DFT results

product complex of the gas-phase reaction MoO2(acac)2 + SiH(NH2)3 → MoH(O)2(acac) + Si(NH2)3(OC(CH3)(CHC(O)(CH3))), singlet; second reactant: a molecular model of a hydride on nitride; surface modeled: silicon nitride; acac: acetylacetonate; PBE0-D3(BJ)//ωB97X-D3(BJ) (remark: not checked against measurements); enthalpy relative to the separated reactants at 298 K: -38.8 kJ/mol
an intermediate of the gas-phase oxidative addition Ir(acac) + CH4 → IrH(acac)(CH3), singlet, with both the old and the new bonds; acac: acetylacetonate; PW6B95-D3(BJ)//ωB97X-D3(BJ) (remark: not checked against measurements); enthalpy relative to the separated reactants at 298 K: -71.6 kJ/mol
product complex of the gas-phase ligand exchange Nb(N(CH3)2)5 + AlH(CH3)2 → NbH(N(CH3)2)4 + Al(N(CH3)2)(CH3)2, S = 0; PBE0-D3(BJ)//ωB97X-D3(BJ) (remark: not checked against measurements); enthalpy relative to the separated reactants at 298 K: -166.8 kJ/mol
the reactant complex of the gas-phase protolysis Ta(CH3O)2I3 + CH3OH → Ta(CH3O)3I2 + HI, singlet; PBE0-D3(BJ)//ωB97X-D3(BJ) (remark: not checked against measurements); enthalpy relative to the separated reactants at 298 K: -69.5 kJ/mol
intermediate of the gas-phase reaction Hf(CH3O)3Cp + cyclo[NHSiH2NHSiH2] → Hf(NHSiH2NHSiH2OCH3)(CH3O)2Cp, singlet, with both the old and the new bonds, off the path; second reactant: a molecular model of a silazane ring of two Si; surface modeled: silicon nitride; ωB97M-V//ωB97X-D3(BJ) (remark: not checked against measurements; a structure keeps a stray imaginary mode); enthalpy relative to the separated reactants at 298 K: -90.1 kJ/mol
the reactant complex of the gas-phase protolysis Ga(C2H5)2Cl + HCl → Ga(C2H5)Cl2 + C2H6, singlet; ωB97M-V//ωB97X-D3(BJ) (remark: not checked against measurements); enthalpy relative to the separated reactants at 298 K: -27.2 kJ/mol
reactant complex of the gas-phase protolysis Mo((CH3)3CN)2Cl2 + HCOOH → Mo((CH3)3CN)2(HCOO)Cl + HCl, S = 0; PBE0-D3(BJ)//ωB97X-D3(BJ) (remark: not checked against measurements); enthalpy relative to the separated reactants at 298 K: -39.3 kJ/mol
intermediate of the gas-phase oxidative addition Ir(Me-amd)(CO) + CH4 → IrH(Me-amd)(CH3)(CO), singlet, with both the old and the new bonds; Me-amd: N,N'-dimethylacetamidinate; r2SCAN-D4//ωB97X-D3(BJ) (remark: not checked against measurements); enthalpy relative to the separated reactants at 298 K: -72.9 kJ/mol
intermediate of the gas-phase ligand exchange Nb(CH3O)5 + SiH3N(CH3)2 → Nb(N(CH3)2)(CH3O)4 + SiH3OCH3, spin multiplicity 1, containing both the breaking and the forming bonds; PBE0-D3(BJ)//ωB97X-D3(BJ) (remark: not checked against measurements); enthalpy relative to the separated reactants at 298 K: -55.6 kJ/mol
the product complex of the gas-phase protolysis Pt(CH3)3Cp + HCl → Pt(CH3)3Cl + CpH, singlet; ωB97M-V//ωB97X-D3(BJ) (remark: not checked against measurements); enthalpy relative to the separated reactants at 298 K: -26.1 kJ/mol
the reactant complex of the gas-phase silylation Cu(P(CH3)3)(acac) + Si2H6 → Cu(P(CH3)3)(SiH3) + SiH3OC(CH3)(CHC(CH3)(O)), singlet; acac: acetylacetonate; r2SCAN-D4//ωB97X-D3(BJ) (remark: not checked against measurements); enthalpy relative to the separated reactants at 298 K: -25.7 kJ/mol
reactant complex of the gas-phase oxidative addition Ru(tmm)(CO)2 + PH3 → RuH(PH2)(tmm)(CO)2, singlet; tmm: trimethylenemethane; r2SCAN-D4//ωB97X-D3(BJ) (remark: not checked against measurements); enthalpy relative to the separated reactants at 298 K: -168.9 kJ/mol
product complex of the gas-phase ligand exchange Ru(C2H5)Cp(CO)2 + TiCl4 → RuCpCl(CO)2 + Ti(C2H5)Cl3, S = 0; ωB97M-V//ωB97X-D3(BJ) (remark: not checked against measurements); enthalpy relative to the separated reactants at 298 K: -3.4 kJ/mol
reactant complex of the gas-phase protolysis Rh(hfac)(CO)2 + N2H4 → Rh(NH2NH)(CO)2 + Hhfac, singlet; Hhfac: hexafluoroacetylacetone (enol), hfac: hexafluoroacetylacetonate; PW6B95-D3(BJ)//ωB97X-D3(BJ) (remark: not checked against measurements); enthalpy relative to the separated reactants at 298 K: -27.4 kJ/mol
reactant complex of the gas-phase abstraction Cu(iPr-amd) + O → Cu(CH3CH(CH2)NC(CH3)NCH(CH3)CH3) + OH, triplet; iPr-amd: N,N'-diisopropylacetamidinate; PW6B95-D3(BJ)//ωB97X-D3(BJ) (remark: not checked against measurements); enthalpy relative to the separated reactants at 298 K: -256.9 kJ/mol
reactant-complex minimum on the gas-phase potential energy surface for the silylation MoF5 + SiHCl3 → Mo(SiCl3)F4 + HF, spin-1/2 state; ωB97M-V//ωB97X-D3(BJ) (remark: not checked against measurements); enthalpy relative to the separated reactants at 298 K: -24.8 kJ/mol
the product complex of the gas-phase protolysis Rh(EtCp)(CO)2 + CH3CH2OH → Rh(CH3CH2O)(CO)2 + EtCpH, singlet; EtCpH: 1-ethylcyclopentadiene; PBE0-D3(BJ)//ωB97X-D3(BJ) (remark: not checked against measurements); enthalpy relative to the separated reactants at 298 K: 73.1 kJ/mol
pre-reaction complex of the gas-phase ligand exchange TaH3F2 + AlH3 → TaH4F + AlH2F, S = 0; PW6B95-D3(BJ)//ωB97X-D3(BJ) (remark: not checked against measurements); enthalpy relative to the separated reactants at 298 K: -140.1 kJ/mol
product complex of the vapor-phase ligand redistribution InH2(CH3) + AlH3 → InH3 + AlH2(CH3), S = 0; PBE0-D3(BJ)//ωB97X-D3(BJ) (remark: not checked against measurements); enthalpy relative to the separated reactants at 298 K: -147.9 kJ/mol
the reactant complex of the gas-phase protolysis Hf(N(CH3)2)4 + CH3CH(CH3)OH → Hf(CH3CH(CH3)O)(N(CH3)2)3 + HN(CH3)2, singlet; ωB97M-V//ωB97X-D3(BJ) (remark: not checked against measurements); enthalpy relative to the separated reactants at 298 K: -54.9 kJ/mol
MoI4···CH3OH precursor complex on the gas-phase protolysis pathway to Mo(CH3O)I3 + HI, triplet spin state; ωB97M-V//ωB97X-D3(BJ) (remark: not checked against measurements); enthalpy relative to the separated reactants at 298 K: -64.0 kJ/mol
pre-reaction complex of the gas-phase ligand exchange Pt(CH2CHCH2)2 + Ga(CH3)3 → Pt(CH2CHCH2)(CH3) + Ga(CH2CHCH2)(CH3)2, S = 0; r2SCAN-D4//ωB97X-D3(BJ) (remark: not checked against measurements); enthalpy relative to the separated reactants at 298 K: -42.3 kJ/mol
product complex of the gas-phase reaction Ru(C2H5)Cp(CO)2 + Si(OH)3(Si(OH)3) → Ru(Si(OH)3)Cp(CO)2 + Si(OH)3(CH2CH3), singlet; second reactant: a molecular model of an oxygen vacancy, which is an Si-Si bond; surface modeled: silica; r2SCAN-D4//ωB97X-D3(BJ) (remark: not checked against measurements); enthalpy relative to the separated reactants at 298 K: -205.3 kJ/mol
the reactant complex of the gas-phase protolysis WH2Cp2 + CH3CH(CH3)OH → WH(CH3CH(CH3)O)Cp2 + H2, singlet; ωB97M-V//ωB97X-D3(BJ) (remark: not checked against measurements); enthalpy relative to the separated reactants at 298 K: -32.9 kJ/mol
product complex of the gas-phase protolysis RuCp2 + HBr → RuCpBr + CpH, S = 0; ωB97M-V//ωB97X-D3(BJ) (remark: not checked against measurements); enthalpy relative to the separated reactants at 298 K: 34.5 kJ/mol
product complex of the gas-phase protolysis Mo(CH2CHCH2)Cp(CO)2 + H2O2 → Mo(OOH)Cp(CO)2 + CH3CHCH2, S = 0; PW6B95-D3(BJ)//ωB97X-D3(BJ) (remark: not checked against measurements); enthalpy relative to the separated reactants at 298 K: -17.5 kJ/mol
intermediate of the gas-phase ligand exchange Co(Me-amd)2 + Zn(C2H5)2 → Co(Me-amd)(C2H5) + Zn(Me-amd)(C2H5), quartet, with both the old and the new bonds; Me-amd: N,N'-dimethylacetamidinate; r2SCAN-D4//ωB97X-D3(BJ) (remark: not checked against measurements); enthalpy relative to the separated reactants at 298 K: -90.8 kJ/mol
pre-reaction complex of the gas-phase ligand exchange HfH2(CH3O)2 + BH3 → HfH3(CH3O) + BH2OCH3, S = 0; ωB97M-V//ωB97X-D3(BJ) (remark: not checked against measurements); enthalpy relative to the separated reactants at 298 K: -216.5 kJ/mol
reactant complex of the gas-phase oxidative addition Ru(dmbd)(CO)2 + HF → RuH(dmbd)F(CO)2, singlet; dmbd: 2,3-dimethylbutadiene; ωB97M-V//ωB97X-D3(BJ) (remark: not checked against measurements); enthalpy relative to the separated reactants at 298 K: -28.0 kJ/mol
reactant complex of the gas-phase abstraction Rh(Me-amd)(CO)2 + Cl → Rh(CH3NC(CH2)NCH3)(CO)2 + HCl, doublet; Me-amd: N,N'-dimethylacetamidinate; r2SCAN-D4//ωB97X-D3(BJ) (remark: not checked against measurements); enthalpy relative to the separated reactants at 298 K: -187.0 kJ/mol
product complex for the gas-phase abstraction reaction TaI5 + GeH3 → TaI4 + GeH3I, spin-1/2 state; PBE0-D3(BJ)//ωB97X-D3(BJ) (remark: not checked against measurements; strong spin-orbit coupling is left out); enthalpy relative to the separated reactants at 298 K: -124.6 kJ/mol
the reactant complex of the gas-phase protolysis MoClF3 + HF → MoF4 + HCl, triplet; PBE0-D3(BJ)//ωB97X-D3(BJ) (remark: not checked against measurements); enthalpy relative to the separated reactants at 298 K: -30.5 kJ/mol